DFT results

With HSE06 ΔSCF on HSE06+D3(BJ) geometries, we obtain for an O atom (bonded to 3 Si at 1.76 to 1.80 Å; 4.4 Å from the defect's centre; 5.5 Å into the amorphous SiO2 from the interface) at an O vacancy (charge +2; 1.8 Å into the amorphous SiO2 from the interface) in a stack of amorphous SiO₂/monolayer MoS₂ stack (remark: atoms' shifts narrowly missed their lab check; one small model of the interface; includes a wider rearrangement of the stack) an oxygen 1s binding energy minus its average over the interior of the amorphous SiO₂ lacking the defect of 3.46 eV.
Calculations on Al on Ti's site next to interstitial H in rutile TiO2 (P42/mnm) (charge +1, spin 1/2, about C1 symmetry, nucleus: H with 1 O at 0.98 Å, part of the defect, 2.89 Å from the atom with the most spin) with PBEsol on HSE06 geometries yield an isotropic ¹H HFCC a_iso of 0.61 MHz, an electron–nuclear dipolar coupling A_dip of ¹H (A∥ = A_iso + 2A_dip) of 1.69 MHz and a spin density integrated over the atom's Voronoi cell of 0.000 electrons.
Calculations on N on O's site next to N on O's site in rutile GeO2 (P42/mnm) (charge -1, spin 1/2, about C1 symmetry, nucleus: Ge with 2 N at 1.83 to 1.91 Å and 4 O at 1.89 to 2.00 Å, 1.91 Å from the atom with the most spin) with r2SCAN on HSE06 geometries (remark: the isotropic part lacks core polarization) yield a ⁷³Ge Fermi contact hyperfine interaction of 15.9 MHz and an anisotropic ⁷³Ge hyperfine coupling constant b (A∥ = a + 2b) of 0.49 MHz.
With TASK on r2SCAN+rVV10 geometries, we obtain for a short-circuited metal-insulator-metal stack (metal: Nb(111), insulator: wurtzite Al₀.₆₇Sc₀.₃₃N(0001)) (8 cation planes thick, ordered alloy with zigzag chains of the rarer cation, bcc Nb strained to fit the film, abrupt single-domain model) (remark: not checked against measurements; the electrode is strained by up to 5.3%) an internal electric field along the film normal (positive along the polarization) of -1.3 MV/cm.
With DD-RSH-CAM, we obtain for Al on La's site in cubic La2O3 (Ia-3) (on the 24d site with 6 O neighbours at a mean 2.45 Å) (remark: the carriers may be the host's own; r2SCAN misplaces the host's 4f levels; a charge may not be stable; the host's gap may be too wide) a charge-state transition level (+2/0) referenced to the VBM of 2.35 eV and a charge-state transition level (+2/0) under the CBM of 3.87 eV.
Calculations on Bi on S's site in galena (PbS) (Fm-3m) (with the pure elements as reservoirs) with rev-vdW-DF2 with HSE06 band edges (remark: not checked against measurements) yield a defect formation energy with E_F halfway between the VBM and CBM of 2.31 eV and a defect charge state q (E_F at midgap) of -1 e.
Calculations on an O atom (neighbours Ga at 1.85 Å (which has 4 O), Zn at 2.09 Å (5 O), In at 2.10 Å (4 O); 3.0 Å from the defect) at an O vacancy holding one H (charge +1; as H on metal; the missing O was bonded to 3 In and 1 Ga; nearest metals Ga at 1.9 Å, In at 2.3 Å, In at 2.5 Å, In at 2.8 Å and In at 3.5 Å) in non-crystalline In–Ga–Zn oxide with [In]:[Ga]:[Zn] = 10:1:1 with LAK on r2SCAN geometries (remark: such values missed their lab check; a learned potential made the glass; the sign means little, as η is near 1) yield an oxygen-17 quadrupolar coupling C_Q of -3.74 MHz and an electric field gradient asymmetry parameter of 0.99.
Calculations on a C atom (bonded to 2 O and C) of intact adsorbed acetic acid on bare (110) face of In₀.₅Ga₀.₅As (coverage 0.69 per nm²) with r2SCAN ΔSCF on r2SCAN+rVV10 geometries (remark: its lab check passed, but had no case like this; the alloy is an ordered stand-in; less sure, as electrons probably drifted into a level that the hole pulls down) yield an E_B(C 1s) (adsorbate-free surface E_vac = 0, calibrated to one experimental line) of 293.50 eV.
Calculations on an As-vacancy defect near the interface of pseudomorphically strained In₀.₅Ga₀.₅As on InP(001) (0.8 Å into the In0.5Ga0.5As from interface 1, at a site bonded to 1 Ga + 3 In) with DFT-HSE06 (remark: one site in one model; one charge is only metastable; this method missed its lab check) yield a vertical charge transition level above the In₀.₅Ga₀.₅As VBM (charge +3 → +2) of 0.47 eV, an energy gained by relaxing the defect in charge state +2 from the geometry of charge state +3 of 0.50 eV and a configuration-coordinate difference ΔQ between the +3 and +2 charge states of 8.4 amu^½ Å.
Calculations on a surface Zr atom (bonded to 6 O and H; 1.3 Å below the adsorbate-free surface's top heavy atom) beside intact adsorbed SiH2I2 on hydroxylated monoclinic ZrO2(-111), with 4.5 bridging OH per nm² (coverage 0.75 per nm²) with PBEsol ΔSCF on r2SCAN+rVV10 geometries (remark: its lab check passed, but had no case like this; at best metastable, as a reacted form is lower; a bond of the surface opens; less sure for a transition metal in a compound) yield a Zr 3d5/2 CLS relative to the substrate component of 0.13 eV.
Calculations on the etch step CHF3(g) → CHF2 (on 1 O and 1 Ti) + F (on 1 Ti) (CHF3 breaking its C-F bond) on tetragonal SrTiO₃(001) exposing a bare TiO₂ surface plane (1.21 nm² cell) with HSE06-D3(BJ)//r2SCAN+rVV10 (remark: not checked against measurements) yield an adsorption energy before reaction (negative if bound) of -0.56 eV and an energy of the product relative to the separated reactants of -2.29 eV.
Calculations on beta-Ga₂O₃ (C2/m) containing 3.2×10²¹ tantalum atoms per cubic centimeter in place of 8.33% of its gallium atoms (periodic array of neutral dopants, site beside 6 O, at the undoped r2SCAN lattice, site symmetry m, no spin-orbit coupling) with LAK on r2SCAN geometries (remark: not checked against measurements; dopant states pin the Fermi level, so the carrier count is an estimate) yield a shift ΔE of the lowest CBM-derived majority-spin level upon doping of -0.049 eV, a majority-spin spectral weight of the lowest CBM sublevel of 68 %, a change in energy on doping of the second-lowest component of the split majority-spin conduction band edge of 0.406 eV and a percentage spectral weight of the second-lowest split CBM level, majority-spin channel of 27 %.
Calculations on an In atom (bonded to 5 O; 3.42 Å from the defect) at interstitial H (charge -1; as H on metal; nearest metals Zn at 1.7 Å, Zn at 1.7 Å, Zn at 3.1 Å, Zn at 3.1 Å and Zn at 3.3 Å) in amorphous In-Ga-Zn oxide (In:Ga:Zn = 1:3:6) with HSE06 on r2SCAN geometries (remark: such values missed their lab check, which had only other elements; a learned potential made the glass; usually not the lowest form at this charge; the sign means little, as η is near 1) yield a ¹¹⁵In quadrupolar coupling constant C_Q of -194 MHz.
Calculations on the reaction AlH(CH3)2* → Al(CH3)2* + H* on Al-terminated RuAl(100) precovered with 1.9 dmbd per nm² (1.61 nm² cell, dmbd: 2,3-dimethylbutadiene) with rev-vdW-DF2 (remark: this method missed its lab check on clean surfaces' barriers; the clean surface's cell may differ in width) yield a transition-state energy relative to that on the clean surface, both referenced to the gas phase of 0.42 eV.
Calculations on Ti_C in cubic diamond (carbon) (net spin 1 μB at charge +1 and 0 μB at charge 0) with DD-r2SCAN yield a charge-state transition level (+1/0) referenced to the VBM of 0.18 eV and a charge-state transition level (+1/0) under the CBM of 5.40 eV.
Calculations on an ordered substitutional alloy with Si occupying 1/16 of the Ru sites in elemental ruthenium (P6₃/mmc, No. 194) (neutral Ru15Si cell of symmetry P-6m2, in tension along [0001], other stresses relaxed) with DFT-PBEsol yield a tensile stress (true) at 12.5% extension of 38.2 GPa, a tensile stress (true) at 13.8% extension of 37.6 GPa and a tensile stress (true) at 15% extension of 36.4 GPa.
With DFT-r2SCAN, we obtain for monoclinic HfO₂, space group P21/c, with Sc on 6.25% and P on 6.25% of cation sites (stress-free, one quasi-random Hf28Sc2P2O64 cell) (remark: not checked against measurements) a mean electronic dielectric constant of 4.39.
With DFT-HSE06, we obtain for a N_O-F_O pair in ferroelectric orthorhombic hafnium(IV) oxide (charge -1, spin 1/2, on the O site with 3 Hf at a mean 2.10 Å and the O site with 4 Hf at a mean 2.18 Å, about C1 symmetry, nucleus: N with 4 Hf at 2.09 to 2.20 Å, part of the defect, 4.64 Å from the atom with the most spin) (remark: this charge is never the stable one; the electron may be partly the host's own) an a_iso(¹⁴N) of -0.03 MHz, a nitrogen-14 anisotropic hyperfine parameter (A∥ − a)/2 of 0.03 MHz, a quadrupolar coupling constant C_Q for nitrogen-14 of 0.68 MHz, an asymmetry parameter η of 0.51 and a spin density integrated over the atom's Voronoi cell of 0.000 electrons.
With DFT-r2SCAN, we obtain for an O atom (bonded to 2 In and 1 Zn; 3.83 Å from the defect) at an O vacancy holding one H (charge +1; as H on metal; the missing O was bonded to 1 In, 1 Ga and 1 Zn; nearest metals Ga at 1.7 Å, Zn at 1.8 Å, In at 2.3 Å, Zn at 3.4 Å and In at 3.5 Å) in non-crystalline In–Ga–Zn oxide with [In]:[Ga]:[Zn] = 5:1:3 (remark: such values missed their lab check; a learned potential made the glass) an oxygen-17 quadrupolar coupling C_Q of 4.39 MHz and an electric field gradient asymmetry parameter of 0.16.
Calculations on near-interface Si dangling bond (back bonds: 2 Si, 1 O) in HfSiO₄ on Si(001) (0.7 Å into the Si from interface 1, the upper (001) face of Si against HfSiO4, total charge 0, reaction: Si• + HF → Si-F + H) with HISS + transition-state theory with a kT/h prefactor (remark: one path at one site in one model; the released atom ends up bonded, not free; not checked against measurements) yield a lg(k_f/s⁻¹), ZPE-corrected, at 125 °C of -0.3, a lg(k_f/s⁻¹), ZPE-corrected, at 400 °C of 5.3, a log10 of the reverse-reaction rate per second with zero-point vibrational energy correction, 125 °C of -12.6 and a log10 of the reverse-reaction rate per second with zero-point vibrational energy correction, 400 °C of -2.0.
With r2SCAN+rVV10, we obtain for the reaction La-O + CH3OH → La-OCH3 + H-O of one molecule with one La-O bond in amorphous LaAlO3 (at one 2.64 Å bond picked as typical, with the attacked La bonded to 7 O, and the leaving O to 2 Al and 1 La at angles of 92° and 113° to the bond, with the molecule beside it, before it reacts) (remark: a learned potential made the glass; other bonds change too) a distance between the attacked La and the leaving O of 3.09 Å, a La–O distance (attacked atom to the molecule's O) of 2.50 Å, a distance d(O–H) between the molecule's O and the H being transferred of 1.00 Å and an internuclear distance r from the migrating H to the leaving-group O of 1.64 Å.
Calculations on Ge,Ce-codoped polar orthorhombic Hf₀.₅Zr₀.₅O₂ (Pca2₁) with 6.25% Ge and 6.25% Ce on the cation sites (stress-free, one quasi-random Hf14Zr14Ge2Ce2O64 cell) with r2SCAN+rVV10 (remark: not checked against measurements) yield a lattice parameter a of 5.289 Å, a cell length b of 5.054 Å and a cell length c of 5.074 Å.
With rev-vdW-DF2 on r2SCAN+rVV10 geometries, we obtain for one CO2 molecule in a-GeS₂ (at one cell's bottleneck, in a ring of 10 Ge and 10 S atoms, centred 2.76 Å from the nearest atom of the undisturbed glass, closest contact O to S 2.96 Å) (remark: not checked against measurements; a learned potential made the glass) an energy barrier for permeation from the gas phase to the highest saddle point on the most favourable path through the glass of -0.03 eV and a diffusion barrier (highest point on the lowest-barrier path through the glass, relative to the lowest-energy site) of 0.34 eV.
Calculations on a Ti_Al-Sc_Al pair in aluminium nitride (charge 0, spin 1/2, about Cs symmetry, nucleus: Sc with 4 N at 2.03 to 2.09 Å, part of the defect, 3.12 Å from the atom with the most spin) with PBEsol on HSE06 geometries yield a spin density integrated over the atom's Voronoi cell of 0.073 electrons.
With HSE06 ΔSCF on r2SCAN geometries, we obtain for an O atom (neighbours Ga at 1.86 Å (which has 4 O), Ga at 1.88 Å (4 O), Zn at 1.95 Å (4 O); 2.94 Å from the defect) at an O vacancy (charge +2; the missing O was bonded to 2 Ga and 1 Zn; nearest metals Ga at 2.3 Å, Ga at 2.5 Å, Ga at 2.6 Å, Zn at 3.1 Å and Ga at 3.4 Å) in amorphous Ga-Zn oxide (Ga:Zn = 2:1) (remark: not checked against measurements; a learned potential made the glass; without the cell's charged background, about 0.2 eV higher per unit of positive charge) an O 1s core-level binding energy shift relative to the O average in the defect-free film of -0.50 eV.
With HSE06//r2SCAN+rVV10, we obtain for the clean p(2×2)-reconstructed Si(100) surface with asymmetric (buckled) dimers after uptake of 6.8 HCl/nm² (1.18 nm² cell) (remark: a rebuilt layer, which a real surface needn't reach; r2SCAN+rVV10 missed its lab check on level shifts) a vacuum level shift relative to the unmodified surface, referenced to the electrostatic potential deep in the slab of 0.41 eV.
Calculations on the gas-phase protolysis Pt(CH3)3Cp + N2H4 → Pt(NH2NH)(CH3)2Cp + CH4 with transition-state theory with Eckart tunneling on r2SCAN-D4//ωB97X-D3(BJ) (remark: the same calculation in ωB97M-V missed its lab check on rates) yield a log10(k_∞/cm³ molecule⁻¹ s⁻¹) at 100 °C of -35.1, a log10(k_∞/cm³ molecule⁻¹ s⁻¹) at 200 °C of -31.1, a log10(k_∞/cm³ molecule⁻¹ s⁻¹) at 300 °C of -28.3 and a log10(k_∞/cm³ molecule⁻¹ s⁻¹) at 400 °C of -26.2.
Calculations on the Mn_Mo + C_i defect complex in molybdenum (Im3̄m, No. 229) (108-site supercell, 3.52 Å apart, sharing 2 host neighbours, C beside 6 Mo) with RPBE on rescaled r2SCAN geometries (remark: not checked against measurements; the functionals find different magnetic states; the interaction reaches far, so further shells and periodic images may matter) yield an E_b (positive if bound) of 0.088 eV.
With DFT-HSE06, we obtain for an Y_Hf-Si_Hf pair in hafnium(IV) silicate (I4₁/amd, No. 141) (charge -2, spin 1/2, about C1 symmetry, nucleus: O with 2 Si at 1.65 to 1.70 Å and 1 Y at 2.39 Å, 1.7 Å from the atom with the most spin) a smallest-magnitude principal value of the ¹⁷O hyperfine tensor of -56.8 MHz, an intermediate-magnitude principal value of the ¹⁷O hyperfine tensor of -57.4 MHz, a ¹⁷O A-tensor eigenvalue of largest magnitude of -78.7 MHz and a core spin-polarisation contribution to A_iso(¹⁷O) of 4.50 MHz.
With HSE06 on r2SCAN geometries, we obtain for an O atom (neighbours Ga at 1.83 Å (which has 4 O), Zn at 1.91 Å (4 O), Zn at 1.97 Å (4 O); 3.27 Å from the defect) at an O vacancy holding one H (charge +1; as H on metal; the missing O was bonded to 1 In, 1 Ga and 1 Zn; nearest metals Ga at 1.7 Å, In at 2.3 Å, Zn at 2.4 Å, In at 3.3 Å and Zn at 3.3 Å) in amorphous In-Ga-Zn oxide (In:Ga:Zn = 2:1:2) (remark: such values missed their lab check; a learned potential made the glass) an oxygen-17 quadrupolar coupling C_Q of -4.40 MHz and an electric field gradient asymmetry parameter of 0.76.
Calculations on Ta substituting for Si at an undissociated screw dislocation in carborundum (F4̄3m, No. 216) (Burgers vector 1/2⟨110⟩, line along ⟨110⟩, core structure: glide set, reconstructed with a double period, one defect per 12.3 Å of line) with HSE06 on r2SCAN geometries (remark: not checked against measurements) yield an equilibrium charge state q at the dislocation core for E_F = E_VBM + E_g/2 of 1 e, a stable q (bulk site, E_F − E_V = E_g/2) of 1 e and an ε(+1/0) − E_VBM,bulk at the core of 1.98 eV.
With LAK on r2SCAN geometries, we obtain for rutile GeO$_{2}$ (P42/mnm) doped with Ce on 6.25% of the Ge sites (2.2×10²¹ cm⁻³) (periodic array of neutral dopants, at the undoped r2SCAN lattice, site symmetry mmm, no spin-orbit coupling) (remark: not checked against measurements; another form is close in energy, and other methods may prefer it) a host-band free-carrier density normalised to the dopant density of 0.00.